Calculated properties

Calculations on rhombohedral Sn₃Sb₄ in #166 with r²SCAN+rVV10 yield a ρ of 6.85 g/cm³, a decomposition energy ΔEd (compound minus competing phases) of 19 meV per atom, a cohesive energy of 3.08 eV atom⁻¹ and a density of states at the Fermi level of 0.33 per eV per atom. With r²SCAN+rVV10, we obtain for trigonal KNa₂In(PO₄)₂ in #147 a formation energy from the elements of -2.42 eV atom⁻¹. With r2SCAN, we obtain for trigonal Nb₂Mo₇C₆O₂N₂ in #164 a ρ of 8.10 g/cm³, a decomposition energy ΔEd (compound minus competing phases) of 84 meV per atom, a cohesive energy of 6.64 eV atom⁻¹ and a density of states at the Fermi level of 0.26 per eV per atom. Calculations on monoclinic Mg₆Sn₁₀IrSbO₃₀ in #8 with HSE06 yield a mean atomic volume of 12.8 Å^3/atom. Calculations on rhombohedral BiInO₃ in #161 with PBEsol yield a ρ of 8.61 g/cm³ and a decomposition energy ΔEd (compound minus competing phases) of 25 meV per atom. Calculations on ZnZrF6 in R-3 with HSE06 yield a calculated band-gap energy of 8.50 eV. Calculations on monoclinic Pb₂Si₂O₇ (010) in #5 with r2SCAN (remark: may be polar) yield a surface energy γ of 0.76 J/m². With HSEsol, we obtain for CuCd15Ge15BiAs32 in P-4 a calculated band-gap energy of 0.37 eV.